{"compound": "Pt1 S8 Sn2 V1", "space_group": "P2", "system": "sheet, number of layers: 1", "method": "vdW-DF2", "spin polarisation near the Fermi level [%]": 99.76, "largest spin moment on one atom [μB]": 1.036}
{"compound": "Al1 Co2 V1", "space_group": "Fm-3m", "system": "neutral vanadium vacancy, 32-atom host supercell", "method": "PBEsol", "remark": "doubtful: the average over energy may be far from the value at the Fermi level itself, and can even change the other way", "spin polarisation near the Fermi level [%]": 46.71}
{"compound": "Ag1 Co1 Cu3", "space_group": "Imm2", "system": "(0 1 0) surface plane, 7.3 Å thick layer", "method": "PBE", "spin polarisation near the Fermi level [%]": -63.70, "largest spin moment on one atom [μB]": 1.907}
{"compound": "Br3 Cl1 Ga2 Ni2 S4", "system": "sheet", "method": "r2SCAN", "remark": "doubtful", "spin polarisation near the Fermi level [%]": 35.05}